[HISS] near-interfacial V_O in an amorphous La2O3/SiO2 bilayer, both layers amorphous, 5.8 Å into the a-La2O3 layer from interface 2, bonded to 3 La, E_F at E_V(a-La2O3), reference: O2 molecules (remark: one site in one model; a lower structure may be missing; not checked against measurements): formation energy, charge state +2 = -3.05 eV
[RPBE//rev-vdW-DF2] adsorbed RuCl2(CO)2 on Al/Ru-terminated RuAl(110) (remark: the same calculation in rev-vdW-DF2 missed its lab check): formation energy E_f with respect to solid ruthenium and gaseous CH4, H2O, HCl and H2 = 1.83 eV
[RPBE//rev-vdW-DF2] AlH(CH3)2I on the (001) face of Al/Cu-terminated η2-CuAl in the b < c < a setting (remark: the same calculation in rev-vdW-DF2 missed its lab check): formation energy (reference phases: Al(s), CH4(g), HI(g), H2(g)) = -0.69 eV
[r2SCAN+rVV10//rev-vdW-DF2] Al(CH3)2 adsorbate on NiAl(100), Al-terminated (remark: the same calculation in rev-vdW-DF2 missed its lab check): formation energy w.r.t. Al(s) + CH4(g) + H2(g) = 0.02 eV
[RPBE//rev-vdW-DF2] CCHCHCC on Ir(211) with 3.7 preadsorbed O atoms per nm², simulation cell of 1.09 nm² in the surface plane (remark: the same calculation in rev-vdW-DF2 missed its lab check on clean surfaces): formation energy (reference species: CH4(g), H2(g)) = 7.65 eV, change in adsorption energy relative to the clean surface (positive = weaker binding) = 0.93 eV
[r²SCAN] As vacancy near the pseudomorphic In0.5Ga0.5P/GaAs(001) interface, 7.7 Å into the GaAs from interface 1, at a site bonded to 4 Ga, Fermi level at the VBM of GaAs, against grey As (remark: one site in one model; not checked against measurements): formation energy, charge state +3 = 3.83 eV, formation energy, charge state +2 = 3.66 eV, formation energy, charge state +1 = 3.25 eV, formation energy, charge state 0 = 3.73 eV, formation energy, charge state -1 = 4.16 eV
[rev-vdW-DF2] Ni(CH3C(O)CHC(CH2)O) adsorbed on Al-terminated Ni2Al3(10-11) (remark: this method missed its lab check): formation energy (reference phases: Ni(s), CH4(g), H2O(g), H2(g)) = 2.50 eV
[rev-vdW-DF2] Pt(111) with adsorbed CH3CHOH (remark: this method missed its lab check): formation energy referenced to gas-phase CH4, H2O and H2 = 1.15 eV
[optB88-vdW//rev-vdW-DF2] MoCpN(CO) adsorbed on Mo(110) precovered with 10.7 O per nm², simulation cell of 1.12 nm² in the surface plane (remark: the same calculation in rev-vdW-DF2 missed its lab check on clean surfaces; the layer rearranges into a higher form than its reference, and a lower one may exist; the layer has a lower arrangement that the search missed): formation energy E_f with respect to solid molybdenum and gaseous CH4, H2O, NH3 and H2 = 4.70 eV, change in adsorption energy relative to the clean surface (positive = weaker binding) = 1.39 eV
[HSE06] vacancy on the Ga site near the interface of SiO2 on both polar surfaces of Al0.25Ga0.75N, 5.8 Å into the Al0.25Ga0.75N from interface 1, the metal face, (0001), of Al0.25Ga0.75N against SiO2, at a site bonded to 4 N, Fermi level at the VBM of Al0.25Ga0.75N, against α-Ga (remark: one site in one model; the defect moves or rebonds away from this site; not converged with the cell's size; an unsure charge correction; a hybrid's energy for a metal is a doubtful reference; not checked against measurements): formation energy, charge state +4 = 4.39 eV
[DD-PBE0] self-trapped holes (a peroxide at charge +2) in amorphous Ga-Zn oxide (Ga:Zn = 1:1), on atoms within a few Å of an O site at the top of the valence band, originally bonded to Ga at 1.99 Å, Zn at 2.00 Å, Zn at 2.04 Å, Ga at 2.05 Å, Fermi level at the conduction band minimum, against the perfect film (remark: a learned potential made the glass; not checked against measurements, and a related check on crystals missed; one site in one model): formation energy of the defect in the +2 charge state = 5.17 eV
[r²SCAN] Si on C's site near the interface of nitrided SiO2 on the polar faces of 4H-SiC, 0.4 Å into the 4H-SiC from interface 2, the C face, (000-1), of 4H-SiC against nitrided SiO2, at a site bonded to 1 O + 3 Si, Fermi level at the VBM of 4H-SiC, against Si and graphite (remark: one site in one model; not checked against measurements): formation energy, charge state +1 = 0.27 eV, formation energy, charge state 0 = 0.23 eV